Simulation summary

otherwise H-covered Si(001)-2×1 at ε∥ = −1.5%, reaction Cl* + H* → HCl(g) (recombinative desorption) with one atom from each of two neighbouring top atoms that aren't dimerised (SiH-Cl and SiH-H), 2.29 nm² supercell by HSE06-D3(BJ)//r2SCAN+rVV10 (remark: r2SCAN+rVV10 missed its lab check on barriers; a lower path may exist) → activation barrier 2.15 eV, Ea,rev (from adsorbed products) 1.42 eV
amorphous InGaZnO_x (In/Ga/Zn molar ratio 3/1/2), O atom (bonded to 2 In, 1 Ga and 1 Zn at 1.93 to 2.47 Å), quenched sample no. 4, free of defects by HSE06 on r2SCAN geometries (remark: such values missed their lab check; a learned potential made the glass) → NQCC C_Q for ¹⁷O 1.96 MHz
amorphous form of Ga2O3, O atom (bonded to 3 Ga; 3.90 Å from the defect) at interstitial H (charge -1; as a hydroxyl; nearest metals Ga at 2.4 Å, Ga at 2.4 Å, Ga at 2.8 Å, Ga at 3.2 Å and Ga at 3.4 Å) by r²SCAN (remark: not checked against measurements; a learned potential made the glass; metals trap two of the electrons, and in HSE06 such forms are almost never as stable as charge +1; includes a lasting rearrangement of the glass; without the cell's charged background, about 0.2 eV higher per unit of positive charge; with the core hole its sign may differ) → initial-state O 1s core-level binding energy shift relative to the O average in the defect-free film -0.38 eV, defect-induced initial-state shift in the O 1s binding energy of the same atom 0.07 eV
bare Mo(110), ordered monolayer of the phosphonic acid C6H6F9O3P (R-PO(OH)2 → RPO3H* + ½ H2, R = 1H,1H,2H,2H-perfluorohexyl) by optB88-vdW on rev-vdW-DF2 geometries (remark: this kind of calculation missed its lab check) → energetically most favorable coverage on a per-molecule basis (out of 2.38, 2.86 and 3.58) 3.58 molecules/nm²
La on Si's site in a stack of amorphous SiO2 between Ru(0001) electrodes with 1.1 more O per nm², distance 2.8 Å to the electrode's outermost atomic plane, interface 1, bonds to 4 O, 10.5×10¹³ cm⁻² by HSE06 (remark: one site in one model; includes another atom's leaving its site; run without spin; a hybrid's energy for a metal is a doubtful reference; not checked against measurements) → formation energy at the electrode's Fermi level (against double hcp La and Si) -1.84 eV
In2O3:H (Ia-3, 4.17% of O sites, [H] = 1.9×10²¹ cm⁻³), periodic array of neutral dopants, at the undoped r2SCAN lattice, site symmetry 1 by r²SCAN (remark: not checked against measurements) → mean radius R1 of the first coordination shell of H 2.292 Å, shortest nearest-neighbour bond length at the hydrogen atom 2.030 Å, longest bond distance from H to its first coordination shell 2.503 Å, shift of H away from its nominal lattice site 0.22 Å, average bond length of the replaced host atom before doping 2.188 Å
thiospinel Ir2CuS4 (Fd-3m), r2SCAN-relaxed structure by LAK → vF (Fermi-surface average) 2.49 ×10⁵ m/s
amorphous InGaZnO4 (cooled at 270 K/ps), O atom (bonded to 3 In; 3.19 Å from the defect) at an O vacancy holding one H (charge -1; as H on metal; the missing O was bonded to 2 In and 1 Ga; nearest metals Zn at 1.7 Å, In at 2.0 Å, In at 2.5 Å, Zn at 3.0 Å and Ga at 3.5 Å) by HSE06 on r2SCAN geometries (remark: such values missed their lab check; a learned potential made the glass; it may ionize in a larger cell; metals trap two of the electrons, and in HSE06 such forms are almost never as stable as charge +1) → NQCC C_Q for ¹⁷O 4.00 MHz
amorphous WO3 with 4.1 OH/nm² (model of the native oxide on W), reaction O-H* + Ru(tmm)(CO)3 → O-Ru(CO)3(tmm·H)* (Ru(tmm)(CO)3 = tricarbonyl(trimethylenemethane)ruthenium) at a full inhibitor layer of trimethoxy(propyl)silane (bound by Si(nPr)(OMe)3 + H* → SiC5H13O2* + CH4O; 2.0 per nm²), supercell area 1.46 nm², p_gas = 10 Pa by transition-state theory on rev-vdW-DF2//r2SCAN+rVV10 (remark: not checked against measurements; a structure isn't fully relaxed; an upper limit; from a constrained structure, not a true saddle; one patch of a glass that a learned potential made; other bonds change too; the true top may be higher; with estimated vibrations) → activation energy for reaction out of the adsorbed state from the Arrhenius equation at 250 °C 1.59 eV, lg(k/s⁻¹) for the reaction starting from the adsorbed state, 250 °C -2.3, log10 of the reaction probability per surface collision at 250 °C -16.3
amorphous InGaZnO_x (In/Ga/Zn molar ratio 2/1/2), O atom (neighbours Ga at 1.85 Å (which has 3 O), Ga at 1.88 Å (5 O), Zn at 2.11 Å (4 O), Zn at 2.14 Å (5 O); 3.43 Å from the defect) at an O vacancy (charge +1; the missing O was bonded to 1 In, 1 Ga and 1 Zn; nearest metals Ga at 1.9 Å, Zn at 2.1 Å, Zn at 2.6 Å, In at 3.0 Å and Ga at 3.7 Å) by LAK on r2SCAN geometries (remark: not checked against measurements; a learned potential made the glass; this form is never the stable one in HSE06) → ¹⁷O Fermi contact term -34.5 MHz, smallest-magnitude principal value of the ¹⁷O hyperfine tensor -23.1 MHz, intermediate-magnitude principal value of the ¹⁷O hyperfine tensor -23.5 MHz, largest-magnitude principal value of the ¹⁷O hyperfine tensor -56.9 MHz
α-titanium, migration of the H interstitial, path: the lowest for long-range travel by PBEsol → activation energy for migration 0.53 eV
Cu (Fm-3m), cleavage through a sheet of Sc on Cu sites in the (111) plane, 4.52 Sc per nm² or 1 per 4 primitive cells of the plane, neutral cell, cut between atomic planes 2.06 Å apart by RPBE on rescaled r2SCAN geometries (remark: the same calculation in r2SCAN missed its lab check) → relaxed ΔW_sep per Sc atom (bulk-to-surface E_seg, negative if embrittling) -0.48 eV, relative shift of the relaxed separation work from the pure-crystal value -14.9 %
gas-phase dissociative electron attachment e⁻ + InMe3(PH3) → InMe2(PH3)⁻ (as loosely held pieces) + CH3 by B2GP-PLYP-D3(BJ)//ωB97X-D3(BJ) (remark: not checked against measurements) → minimum energy thermochemically required for the reaction at 0 K 1.63 eV
single Ir adatom on a free-standing pristine 1T-HfS2 monolayer by r2SCAN+rVV10 (remark: not checked against measurements; may not be converged) → Eb for penetration through the sheet, from the landing site 2.25 eV
gaseous GaMe(NH2)2, name: diamido(methyl)gallium by CCSD(T)//ωB97X-D3(BJ) → first vertical ionization energy 9.01 eV
adsorbate-free Rh (111) facet, Cl atom (in Cl5W; bonded to W, and to Rh of the surface; one of 3 alike) of reacted WCl6 (split into Cl5W (on Rh) and Cl (on Rh)), surface coverage 1.01 nm⁻² by r2SCAN ΔSCF on r2SCAN+rVV10 geometries (remark: its lab check passed, but had no case like this; other products may be lower) → Fermi-referenced Cl 2p3/2 XPS binding energy calibrated to a single measured peak 198.54 eV
gas-phase reaction Si(NHEt)(OMe)3 → Si(NH2)(OMe)3 + C2H4 by PBE0-D3(BJ) → imaginary frequency of the transition state (absolute value) 880 cm^-1, breaking C-H bond length in the transition state 1.779 Å, breaking N-C bond length in the transition state 1.579 Å, internuclear distance of the partially formed N-H bond in the activated complex 1.123 Å
hexagonal rhenium diboride by r2SCAN + Boltzmann transport (remark: this method missed its lab check) → electron mean free path λ along a at 295 K, from the ρλ product and the phonon-limited resistivity 14.2 nm, λc at 295 K, electron mean free path from (ρλ)_c/ρph,c 21.9 nm, a-axis electron mean free path at 295 K (current-weighted average) 15.1 nm, λe along c (current-weighted, T = 295 K) 24.4 nm
an SnS-type monolayer of SnS, at +2% biaxial strain, in a form with the cell's two metals shifted opposite ways, on the polar form's lattice by r2SCAN+rVV10 (remark: not checked against measurements) → relative energy (polar phase set to zero) 88.91 meV per 4-atom cell
gas-phase dissociative electron attachment e⁻ + Si(NMe2)(OMe)3 → Si(NMe2)(OMe)2⁻ + OCH3 by r2SCAN-D4//ωB97X-D3(BJ) (remark: not checked against measurements) → minimum energy thermochemically required for the reaction at 0 K 3.78 eV
fcc Cu(111) / AlNi-terminated Cmmm Ni5Al3(001) junction, bottom-to-top order, commensurate at 14:3 surface unit cells, ≤2.5% strain, close-packed directions aligned by r²SCAN (remark: this method missed its lab check; an idealized interface; it has moments that may be an artifact) → interfacial work of adhesion, Ni5Al3 overlayer on Cu 3.00 J/m^2
reaction Al(CH3)* → Al* + CH3* on Al/Sc-terminated Al3Sc(111) precovered with 13.8 Al per nm², supercell area of 1.16 nm² by rev-vdW-DF2 (remark: this method missed its lab check on clean surfaces' barriers) → activation barrier relative to the adsorbed reactant 0.87 eV, reverse barrier height, Eb,rev, from products at infinite separation on the surface 0.47 eV, ETS(covered) − ETS(clean), both relative to the gas phase -0.09 eV
Si0.5Ge0.5(100)-(2×1), with one H on each dimer atom, etch step (*Ge)(*GeH)(*Si)SiH + F2(g) → (*Ge)(*Si)SiHF + *GeHF (F2 breaking the Si-Ge dimer bond), 1.22 nm² cell, Si site starting with bonds of 1.49 Å to H, 2.36 Å to another Si, and 2.40 and 2.45 Å to Ge by r2SCAN+rVV10 (remark: one random arrangement of the alloy) → change in zero-point energy from the separated reactants to the product 0.07 eV
amorphous oxide of In and Zn in the atomic ratio 1:5, O atom (bonded to 4 Zn at 1.92 to 2.02 Å) (the lower in coupling of 2 such), quenched sample no. 2, free of defects by r²SCAN (remark: such values missed their lab check; a learned potential made the glass) → NQCC C_Q for ¹⁷O -2.60 MHz, EFG asymmetry parameter η 0.70
the reaction IrCl(CO)* → Ir(CO)* + Cl* on Si-terminated IrSi(011) (axes b < a < c) by r2SCAN+rVV10//rev-vdW-DF2 (remark: the same calculation in rev-vdW-DF2 missed its lab check) → activation barrier relative to the adsorbed reactant 0.52 eV
isolated neutral Sn–Xe atom pair, lowest electronic state found, unrestricted calculation by scalar-relativistic r2SCAN → expectation value of the total spin-squared operator S² at r = 1.4 Å 2.01, expectation value of the total spin-squared operator S² at r = 1.5 Å 2.01, expectation value of the total spin-squared operator S² at r = 1.6 Å 2.01, expectation value of the total spin-squared operator S² at r = 1.8 Å 2.01, expectation value of the total spin-squared operator S² at r = 2 Å 2.01, expectation value of the total spin-squared operator S² at r = 2.2 Å 2.01
hydroxylated m-ZrO2(-111) with 4.5 bridging OH/nm², reaction O-H* + Hf(NMe2)4 → O-Hf(NMe2)3* + HNMe2 (Hf(NMe2)4 = tetrakis(dimethylamido)hafnium) at a full inhibitor layer of trimethoxy(propyl)silane (bound by Si(nPr)(OMe)3 + H* → SiC5H13O2* + CH4O; 2.3 per nm²), supercell area 1.33 nm², p_gas = 10 Pa by transition-state theory on r2SCAN+rVV10 (remark: not checked against measurements; from a constrained structure, not a true saddle; the final products' energy is unknown; with estimated vibrations) → log10(r_net / s⁻¹) per site at 150 °C, competing reactions neglected -44.7, log10(r_net / s⁻¹) per site at 250 °C, competing reactions neglected -37.8, log10(r_net / s⁻¹) per site at 350 °C, competing reactions neglected -33.0
gas-phase reaction [ZrPh4]2 → 2 ZrPh4 by PBE0-D3(BJ) (remark: not checked against measurements) → heat of dissociation at 298 K 89.1 kJ mol⁻¹, reaction entropy ΔSr (298 K, 1 bar) 269 J/(mol K)
monoclinic hafnium oxide, H–Mg defect pair (H_i–Mg_Hf), charge 0, spin 1/2, about C1 symmetry, nucleus: O with 1 H at 1.69 Å, 2 Hf at 2.06 to 2.10 Å and 1 Mg at 2.11 Å, 2.7 Å from the atom with the most spin by DD-PBE0 on HSE06 geometries (remark: this charge is never the stable one) → ¹⁷O A_iso -8.06 MHz, uniaxial hyperfine constant b of the oxygen-17 nucleus (A∥ = a + 2b) -6.18 MHz, ¹⁷O quadrupole coupling constant 1.16 MHz, integrated spin magnetization in the atom's Voronoi volume 0.035 electrons
Ruddlesden-Popper Sr2TiO4 with 2 La for Sr and 2 Sc for Ti in 4 formula units, lowest arrangement found, stress-free, space group Pc, the ideal Ruddlesden-Popper cell's axes a ≤ b by r2SCAN+rVV10 (remark: not checked against measurements) → a-axis length 3.964 Å, b-axis length 3.964 Å, c-axis length 12.525 Å, V_cell/Z 98.38 Å3, average cation–anion–cation bond angle between linked octahedra 172.0 deg, maximum deviation of the cell angles from 90° 0.4 deg
amorphous InGaZnO_x (In/Ga/Zn molar ratio 1/3/2), O atom (bonded to 3 In and 1 Zn at 1.94 to 2.25 Å), quenched sample no. 3, free of defects by r²SCAN (remark: such values missed their lab check; a learned potential made the glass) → NQCC C_Q for ¹⁷O 1.84 MHz, EFG asymmetry parameter η 0.48
titanium carbide (Fm-3m), B at an interstitial site, energetically preferred site, B with 4 C and 4 Ti neighbors, B2H6 as the B source, H2 released by RPBE on rescaled r2SCAN geometries (remark: not checked against measurements) → solution energy without ZPE correction 1.89 eV, solution energy E_sol with r²SCAN ZPE 1.59 eV